Relaxed structures from a DFT study of the reaction SiH3CH3* → CH3* + SiH3* on Si-terminated tetragonal WSi2(112) precovered with 8.0 Cl per nm²

They can include metastable forms and reference structures, such as a clean host or a free molecule. Learned potentials proposed many of the starting structures, and made any amorphous part.

A slab (Cl10Si60W24), relaxed in rev-vdW-DF2 with the first 48 atoms held:
94
Lattice="12.8777 0 0 -3.2607 9.6582 0 0 0 27.5" pbc="T T F"
Si 3.079 3.092 6
Si 9.518 3.092 6
Si -0.154 6.311 6
Si 6.285 6.311 6
Si 3.051 9.531 6
Si 9.49 9.531 6
Si 5.51 2.3 6.67
Si 11.949 2.3 6.67
Si 2.276 5.519 6.67
Si 8.715 5.519 6.67
Si -0.957 8.739 6.67
Si 5.482 8.739 6.67
W 1.479 1.485 7.322
W 7.918 1.485 7.322
W 4.685 4.705 7.322
W 11.124 4.705 7.322
W 1.451 7.924 7.322
W 7.89 7.924 7.322
Si 3.887 0.671 7.973
Si 10.326 0.671 7.973
Si 0.654 3.89 7.973
Si 7.093 3.89 7.973
Si 3.86 7.109 7.973
Si 10.299 7.109 7.973
Si 3.085 3.098 8.643
Si 9.524 3.098 8.643
Si -0.148 6.317 8.643
Si 6.29 6.317 8.643
Si 3.057 9.537 8.643
Si 9.496 9.537 8.643
W 5.493 2.283 9.294
W 11.932 2.283 9.294
W 2.26 5.503 9.294
W 8.699 5.503 9.294
W -0.973 8.722 9.294
W 5.465 8.722 9.294
Si 1.462 1.468 9.946
Si 7.901 1.468 9.946
Si 4.668 4.688 9.946
Si 11.107 4.688 9.946
Si 1.435 7.907 9.946
Si 7.874 7.907 9.946
Si 3.893 0.676 10.616
Si 10.332 0.676 10.616
Si 0.66 3.896 10.616
Si 7.099 3.896 10.616
Si 3.866 7.115 10.616
Si 10.304 7.115 10.616
W 3.07 3.087 11.236
W 9.507 3.092 11.243
W 3.047 9.529 11.236
W 9.483 9.527 11.218
W -0.156 6.306 11.259
W 6.293 6.311 11.256
Si -0.94 8.736 11.842
Si 2.251 5.528 11.882
Si 8.717 5.509 11.876
Si 5.487 8.763 11.879
Si 5.515 2.282 11.989
Si 11.935 2.301 12.014
Si 1.434 1.489 12.766
Si 7.884 1.478 12.817
Si 4.675 4.673 12.756
Si 11.135 4.708 12.773
Si 7.879 7.896 12.794
Si 1.406 7.837 12.876
W 3.889 7.131 13.115
W 10.323 7.153 13.131
W 3.92 0.687 13.213
W 10.35 0.683 13.203
W 7.132 3.943 13.193
W 0.704 3.957 13.205
Si 3.089 3.057 13.809
Si 9.53 3.095 13.818
Si 6.245 6.281 13.834
Si 3.071 9.467 13.821
Si 9.487 9.544 13.802
Si -0.256 6.218 14.138
Si -0.972 8.787 14.276
Si 2.573 5.409 14.47
Si 8.846 5.545 14.489
Si 5.594 8.703 14.505
Si 4.679 1.396 15.486
Si 11.132 1.416 15.468
Cl -0.129 3.045 15.458
Cl 6.249 3.068 15.482
Cl -0.465 6.416 16.274
Cl 2.804 5.551 16.524
Cl 8.674 5.652 16.556
Cl 5.538 8.446 16.572
Cl 5.641 0.06 16.794
Cl 12.169 0.104 16.771
Cl 3.296 2.219 16.832
Cl 9.836 2.326 16.846
